First-principles data

[revTPSS] trigonal Cd₂BeSeTe₂ (P3m1): hole effective mass (harmonic mean over directions) = 0.256 m₀
[LDA] orthorhombic intermetallic NbW₃ (Immm): density of states N(E) averaged over approximately E_F ± 0.2 eV = 0.392 states/eV per atom, VRH shear modulus G = 133.0 GPa, modulus of elasticity (Hill average) = 347.3 GPa, relative total energy (Fm3̄m phase taken as zero) = 10.16 meV/atom, VRH Poisson's ratio = 0.306, longitudinal sound velocity v_l (polycrystalline) = 5.282 km s⁻¹
[rev-vdW-DF2] orthorhombic rubidium lithium bismuth antimonide Rb₄Li₂BiSb (Amm2), uniaxial [001] strain of +3%, laterally clamped: E_strain = 2.471 meV/atom, uniaxial stress σ (positive in tension) = 0.621 GPa
[r²SCAN] rhombohedral ordered Cd₀.₇₅Zn₀.₂₅Se₀.₂₅Te₀.₇₅ (R3m), -2.25% biaxial strain parallel to (101̄0), zero out-of-plane strain: lowest ω_opt(Γ) (< 0 if imaginary) = 20.05 cm⁻¹
[HSEsol] trigonal GaAl₅N₃As₃ (P3m1): computed VBM–CBM gap = 0.00 eV
[r²SCAN] orthorhombic Y₂S₂Se (Immm) (remark: without LO-TO splitting): ω_max(Γ) = 308 cm⁻¹
[HSE12] ZrPd2In (Fm-3m) (remark: without LO-TO splitting): ω_max(Γ) = 169 cm⁻¹
[r²SCAN] orthorhombic ordered CuSn₀.₅Si₀.₅O₃ (Pmm2), +1.5% shear, axes [100] and [010] (remark: not the ground state; doubtful: it relaxed to a cell whose proportions differ from the given one's by over 8%; without LO-TO splitting): ω_max(Γ) = 960 cm⁻¹